Simulation summary

We ran r2SCAN+rVV10 on 2L GaSe (parallel, AbbA BccB → AbbA CaaC midpoint) (stacking listed bottom to top, anions in uppercase, under an out-of-plane electric field D/ε0, positive pointing up, fixed atomic positions) (remark: not checked against measurements) and found that its energy relative to AbbA BccB stacking at 2 V/nm is 13.48 meV per unit cell.

When Ce_C in cubic diamond (carbon) (charge state +2, free-carrier scattering neglected) is calculated with PBEsol (partly with r2SCAN force constants) + T-matrix and Boltzmann transport (remark: the same calculation in r2SCAN missed its lab check on dopants that give free carriers; from a small supercell, whose images affect the defect strongly), the defect concentration for a 10% reduction in lattice thermal conductivity at 300 K is 9e+17 cm⁻³ and the defect concentration for a 50% reduction in lattice thermal conductivity at 300 K is 1.3e+19 cm⁻³.

We ran BEEF-vdW on rev-vdW-DF2 geometries on an ordered monolayer of the thiol C8H18S (R-SH → RS* + ½ H2, R = octyl) on pristine (0001) facet of Ru (remark: not checked against measurements; a small difference, which magnifies errors) and found that its differential reaction energy per molecule from 3.97 to 4.54 molecules/nm² (negative = favorable) is -1.7 eV and its differential reaction energy per molecule from 4.54 to 5.29 molecules/nm² (negative = favorable) is -1.0 eV.

When Hf0.5Zr0.5O2:(Al,W) in the polar Pca2₁ phase, on 12.5% and 6.25% of cation sites respectively (σ = 0, single SQS configuration, Hf13Zr13Al4W2O64) is calculated with DFT (PBEsol), the direction-averaged clamped-strain static permittivity is 27.8, the clamped static relative permittivity along a (long axis) is 21.1, the constant-strain static dielectric constant, b-axis component is 31.3 and the polar-axis (c) static dielectric constant, strain-clamped is 31.1.

We ran r2SCAN ΔSCF on r2SCAN+rVV10 geometries on a Hf atom (in C6H18HfN3O3; bonded to 3 N and O, and to 2 O of the surface) of the adsorbed product of the step O-Hf(NMe2)3* + O3 → O-Hf(NMe2)2(NMeCH2-OOOH)* (earlier: Hf(NMe2)4 binds at O-H and loses NMe2 as HNMe2) on OH-terminated m-HfO2(-111) (terminal OH: 2.3 nm⁻², bridging OH: 2.3 nm⁻²) (coverage = 0.76/nm2) (remark: its lab check passed, but had no case like this; the product may have lower forms; less sure for a transition metal in a compound) and found that its XPS chemical shift of Hf 4f7/2 from the substrate component is -0.71 eV, its Hf 4f7/2 CLS in the initial-state approximation, relative to the substrate peak is -0.73 eV and its final-state contribution to the Hf 4f7/2 core-level shift relative to the substrate peak is 0.02 eV.

When a Ga atom (bonded to 4 O; 3.65 Å from the defect) at an O vacancy (charge 0; the missing O was bonded to 2 In, 1 Ga and 1 Zn; nearest metals Ga at 2.0 Å, Zn at 2.5 Å, In at 2.6 Å, In at 2.9 Å and Zn at 3.3 Å) in a-InGaZnO4 (low density, 4.75 g/cc) is calculated with HSE06 on r2SCAN geometries (remark: such values missed their lab check; a learned potential made the glass; the sign means little, as η is near 1), the ⁷¹Ga C_Q is 20.7 MHz.

We ran HSE06 on r2SCAN geometries on an O atom (bonded to 1 In and 3 Zn; 3.89 Å from the defect) at an O vacancy (charge +2; the missing O was bonded to 1 In, 1 Ga and 1 Zn; nearest metals In at 2.3 Å, Zn at 2.5 Å, Ga at 2.7 Å, In at 3.4 Å and In at 3.5 Å) in non-crystalline In–Ga–Zn oxide with [In]:[Ga]:[Zn] = 1:1:4 (remark: such values missed their lab check; a learned potential made the glass) and found that its ¹⁷O NMR quadrupolar coupling parameter C_Q is -2.79 MHz.

We ran PBEsol + defect scattering theory on Pt2Al3 [#164] (remark: not checked against measurements; spin-orbit coupling would change it) and found that its dilute-limit defect resistivity per 1 at.% Pt excess, compensated by interstitial Pt (Pt_i) is 27.7 uOhm cm.

We ran LAK with a full core hole on r2SCAN geometries on an O atom (neighbours Ga at 1.84 Å (which has 5 O), Ga at 1.87 Å (5 O), In at 2.08 Å (5 O)) in non-crystalline In–Ga–Zn oxide with [In]:[Ga]:[Zn] = 1:2:1 (quenched structure 3, no defects, broadening of 1 eV, energy axis shifted so the ZnO peak matches experiment) (remark: not checked against measurements; a learned potential made the glass) and found that its σ_peak (O K-edge absorption, 1st of 3 peaks) is 1.04 Mb, its O K-edge XAS intensity at the top of peak 2 of 3 (as a cross section) is 0.73 Mb and its O K-edge XANES peak cross-section (peak 3 of 3) is 0.82 Mb.

When the gas-phase ion-pair formation e⁻ + BCl2(OEt) → BCl(OEt)⁺ + Cl⁻ + e⁻ is calculated with B2GP-PLYP-D3(BJ)//ωB97X-D3(BJ) (remark: not checked against measurements), the minimum energy thermochemically required for the reaction at 0 K is 7.91 eV.

When polar orthorhombic (Pca21) HfO2 with Ce on 6.25% of the cation sites (clamped to the polar phase's (111) plane at +2% biaxial strain, in its own lowest orientation, one quasi-random Hf30Ce2O64 cell) is calculated with DFT (PBEsol) (remark: not checked against measurements), the calculated energy band gap (counting any defect levels) is 2.0 eV.

When an O atom (bonded to 1 Ga and 3 Zn; to 1 Ga and 2 Zn without the defect; 3.17 Å from the defect) at an O vacancy holding one H (charge -1; as H on metal; the missing O was bonded to 2 Ga and 2 Zn; nearest metals Ga at 1.8 Å, Zn at 2.6 Å, Zn at 2.8 Å, Zn at 3.3 Å and Zn at 3.4 Å) in amorphous gallium-zinc oxide (1:2 Ga:Zn) is calculated with DFT (r2SCAN) (remark: such values missed their lab check; a learned potential made the glass; metals trap two of the electrons, and in HSE06 such forms are almost never as stable as charge +1; includes a lasting rearrangement of the glass), the ¹⁷O NMR quadrupolar coupling parameter C_Q is 3.14 MHz and the quadrupolar asymmetry parameter ηQ is 0.76.

When the gas-phase reaction TiBr(OMe)3 → TiBr(OMe)2 + OMe is calculated with ωB97M(2)//PBE0-D3(BJ) (remark: not checked against measurements), the bond dissociation enthalpy at 298 K is 394.9 kJ mol⁻¹.

When O⁺ fragment ion production via e⁻ + CrO2(NH2)2 → CrO(NH2)2 + O⁺ + 2e⁻ in the gas phase is calculated with CCSD(T)//ωB97X-D3(BJ) (remark: not checked against measurements; some of this molecule's thresholds have a large triples correction; a structure keeps a stray imaginary mode), the minimum energy thermochemically required for the reaction at 0 K is 18.74 eV.

We ran DFT (r2SCAN) on Cl_N in 2H-aluminum nitride (charge +2, atom: Al with 3 N at 1.82 to 1.83 Å and 1 Cl at 2.29 Å, 2.3 Å from the defect) and found that its net Bader charge on Al in the ground state is 2.38 e and its Δq_Bader(Al) relative to the pristine bulk is -0.02 e.

We ran DFT (r2SCAN) on Ta_i in m-zirconia and found that its tantalum Bader net charge at a total defect charge of +5 is 2.84 e, its tantalum Bader net charge at a total defect charge of +4 is 2.58 e, its tantalum Bader net charge at a total defect charge of +3 is 2.24 e, its tantalum Bader net charge at a total defect charge of +2 is 1.98 e and its tantalum Bader net charge at a total defect charge of +1 is 1.65 e.

We ran r2SCAN-D4//ωB97X-D3(BJ) on the gas-phase ion-pair formation e⁻ + Si(OMe)2(OiPr) → Si(OMe)(OiPr)⁺ + OCH3⁻ + e⁻ (remark: not checked against measurements) and found that its minimum energy thermochemically required for the reaction at 0 K is 9.54 eV.

When the reaction O-SiMe3* + AlMe3 → O-AlMe2* + SiMe4 (inhibitor's displacement; following O-H* + SiMe3(NMe2) → O-SiMe3* + HNMe2; the grafted Si is bonded to one O of the surface) on OH-terminated α-Al2O3(0001) with a bridging-OH coverage of 15.3 per nm² (cell cross-section 1.37 nm² parallel to the surface) is calculated with ωB97M-V//r2SCAN+rVV10 (remark: not checked against measurements; other bonds change too), the net reaction energy including product desorption, from separated reactants to separated products is -1.02 eV, the reaction energy from separated reactants to adsorbed products, before desorption is -1.55 eV and the desorption energy of the gaseous product is 0.52 eV.

When the scission of the Si–O bond in the borosilicate glass model cluster SiF3-OB(OH)2 by aqueous HF2⁻ (with 3 extra explicit water molecules and 1 M etchant, via an associative route) is calculated with ωB97M-V/SMD//B3LYP-D4 (remark: this method missed its lab check; no saddle was found, so a constrained structure stands in for it), the electronic energy of the first transition state (Si-F bond formation) relative to the separated reactants is -38.2 kJ mol⁻¹.

When gaseous NiH(acac) (name: (acetylacetonato)hydridonickel) is calculated with ωB97M-V//ωB97X-D3(BJ), the weight of Ni-centered 3d orbitals in the relaxed anion's excess-electron orbital is 85 %, the weight of Ni-centered 4s orbitals in the relaxed anion's excess-electron orbital is 13 % and the r.m.s. radius of the attached electron's orbital in the geometry-optimised anion is 1.0 Å.

When the As_Si-O_C associate in 4H-silicon carbide (4H polytype, C(h) and Si(k) sites, q = +2, S = 1/2, symmetry ~Cs) is calculated with DD-PBE0 on HSE06 geometries, the integrated spin density summed over all As sites is 0.44 electrons, the integrated spin density summed over all C sites is 0.31 electrons, the integrated spin density summed over all O sites is 0.11 electrons and the integrated spin density summed over all Si sites is 0.13 electrons.

When an In atom (bonded to 5 O; 2.50 Å from the defect) at interstitial H (charge -1; as H on metal; nearest metals Zn at 1.7 Å, Zn at 1.7 Å, In at 2.5 Å, Ga at 3.0 Å and Zn at 3.2 Å) in non-crystalline In–Ga–Zn oxide with [In]:[Ga]:[Zn] = 2:1:1 is calculated with HSE06 on r2SCAN geometries (remark: such values missed their lab check, which had only other elements; a learned potential made the glass; usually not the lowest form at this charge), the ¹¹⁵In quadrupole coupling C_Q (eQV_zz/h) is 166 MHz.

When the reaction [C2H3O2]* + MoF6 → F* + [C2H3O2]MoF5 at a full inhibitor layer of acetic acid (bound by AcOH + NH2* → C2H3O2* + NH3; 4.3 per nm²), less one molecule per cell, on amorphous Si3N4 with surface densities of 4.3 NH2 and 4.3 NH per nm² (cell footprint 1.16 nm²) is calculated with r2SCAN+rVV10 (remark: an unconfirmed saddle; one patch of a glass that a learned potential made; the slab has a lower form), the QTAIM charge of the reacting Si atom at the transition state is 3.27 e, the QTAIM charge of the reacting O atom at the transition state is -1.21 e, the QTAIM charge of the reacting Mo atom at the transition state is 2.98 e and the QTAIM charge of the reacting F atom at the transition state is -0.87 e.

When the gas-phase dissociative ionization e⁻ + SiMe(OH)3 → SiMe(OH)2⁺ + OH + 2 e⁻ is calculated with r2SCAN-D4//ωB97X-D3(BJ) (remark: not checked against measurements), the minimum energy thermochemically required for the reaction at 0 K is 12.00 eV.

When a regular Si-N bond near the interface of Si3N4 on the polar faces of GaN (1.1 Å into the amorphous Si3N4 from interface 2, the N face, (000-1), of GaN against Si3N4, total charge 0, reaction: Si-N + H2O → Si-OH + H-N) is calculated with r2SCAN+rVV10 (remark: one path at one site in one model; the bonds that change differ from those named; an end point may not be fully relaxed; may include a change elsewhere in the stack; more than one step, with one saddle converged; the path dips below its end; not checked against measurements), the reverse reaction barrier is 1.71 eV.

When Pca2₁ Hf0.5Zr0.5O2 with 18.8% Sc on cation sites, compensated by vacancies on 4.69% of O sites (stress-free, one Hf13Zr13Sc6O61 SQS, homogeneous ferroelectric reversal along the tetragonal-mediated path) is calculated with r2SCAN+rVV10 (remark: not checked against measurements; the polar phase is strongly distorted; a more distorted form of the stress-free polar phase is lower; the tetragonal structure is distorted; the reversed state isn't stable), the energy barrier to attain the tetragonal phase is 12.1 meV per formula unit.

We ran PBE0-D3(BJ)//ωB97X-D3(BJ) on gaseous Cu(OAc)2 (name: bis(acetato)copper) (remark: not checked against measurements; the double hybrid and the other functionals disagree) and found that its electron affinity (adiabatic, anion rearranged) is 2.31 eV and its vertical detachment energy (VDE) of the structurally rearranged anion is 3.80 eV.

When the elementary step IrH* → Ir* + H* on the Si-terminated (011) facet of IrSi (indexed in the cell with b < a < c) is calculated with rev-vdW-DF2, the iridium-hydrogen distance in the activated complex (bond being broken) is 3.56 Å, the imaginary frequency of the transition state (magnitude, rigid slab) is 514 cm-1, the net charge on the adsorbate at the saddle point (Bader partitioning) is -1.34 e and the ZPE correction to the forward barrier is -0.04 eV.

We ran DFT (r2SCAN) on a Ga atom (bonded to 4 O; 3.89 Å from the defect) at interstitial H (charge -1; as a hydroxyl; nearest metals Zn at 2.5 Å, In at 2.7 Å, Ga at 2.8 Å, In at 2.8 Å and In at 3.0 Å) in non-crystalline In–Ga–Zn oxide with [In]:[Ga]:[Zn] = 1:3:2 (remark: such values missed their lab check; a learned potential made the glass; metals trap two of the electrons, and in HSE06 such forms are almost never as stable as charge +1; includes a lasting rearrangement of the glass) and found that its ⁷¹Ga C_Q is -14.1 MHz and its quadrupolar asymmetry parameter ηQ is 0.66.

When AlMe2Cl adsorbed on a free monolayer of h-BN (adsorbed without dissociation, 0.74/nm²) is calculated with r2SCAN+rVV10, the adsorption-induced deformation energy of the surface is 0.23 eV, the distortion energy of the adsorbate, E_dist,ads is 0.26 eV, the interaction energy between the distorted adsorbate and distorted surface is -1.10 eV and the nonlocal vdW term of the adsorption energy is -0.31 eV.

When amorphous In-Zn-O (In:Zn = 2:1) containing one interstitial O2 molecule is calculated with hybrid DFT (HSE06) (remark: a learned potential made the glass; not checked against measurements, and a related check on crystals missed), the standard deviation over sites beside voids of the effective correlation energy U is 0.48 eV.

We ran DFT (r2SCAN) on a freestanding (110) thin film (t = 3.01 nm) of cobalt disilicide [#225] (number of atomic layers N = 16) (remark: not checked against measurements) and found that its energy per atom relative to the bulk crystal at 0 K is 0.101 eV per atom and its (E − E_bulk)/A at 0 K (A the nominal surface area) is 1.94 J/m².